Simulation summary

* Al2 Mo1 W1 [Fm3̄m]: PBEsol+DMFT largest lasting moment of a d shell in the paramagnet 0.364 μB, largest instantaneous moment of a d shell 1.837 μB, mass enhancement of the quasiparticles 1.126
* As2 F2 H4 Sn1 [C2/m]: vdW-DF3-opt2 theoretical band gap 0.21 eV
* Fe6 Hf2 Ta3 Zr1 [Cmmm]: GGA-PBEsol bulk modulus 206 GPa
* Mo1 P1 [P6̄m2], shear strain of +0.75% between the [112̄0] and [11̄00] directions: r2SCAN meta-GGA lowest optical phonon at the zone centre (negative if imaginary) 397.3 cm⁻¹, electron-phonon coupling constant λ 0.281, electrons' mean free path at 300 K 10.62 nm